DFT results

compound; symmetry; theory; result
orthorhombic Au3Ca2Ga2; Cmcm; r²SCAN; "free-carrier plasma energy without interband screening 3.94 eV; lowest unscreened intraband plasma energy over electric-field directions 3.51 eV; lowest plasmon energy 11.96 eV; localised surface plasmon Q factor (−ε1/ε2) for 633 nm light 0.61; solar absorptivity of the opaque material 36 %; luminous transmittance of a 10 nm thick film 34 %"
SrAuAl4; Cmcm; r²SCAN; "free-carrier plasma energy without interband screening 4.76 eV; lowest unscreened intraband plasma energy over electric-field directions 3.41 eV; lowest plasmon energy 13.51 eV; localised surface plasmon Q factor (−ε1/ε2) for 633 nm light 0.12; solar absorptivity of the opaque material 35 %; luminous transmittance of a 10 nm thick film 18 %"
Ca2Pt3Al4Si; P-4m2; r²SCAN; "free-carrier plasma energy without interband screening 5.28 eV; lowest unscreened intraband plasma energy over electric-field directions 3.11 eV; lowest plasmon energy 14.62 eV; localised surface plasmon Q factor (−ε1/ε2) for 633 nm light 0.27; solar absorptivity of the opaque material 32 %; luminous transmittance of a 10 nm thick film 24 %"
rhombohedral Nd3Pt4; R-3; r²SCAN; "free-carrier plasma energy without interband screening 2.66 eV; lowest unscreened intraband plasma energy over electric-field directions 2.32 eV; lowest plasmon energy 11.89 eV; solar absorptivity of the opaque material 45 %; luminous transmittance of a 10 nm thick film 23 %; hyperbolic bandwidth 0.00 eV"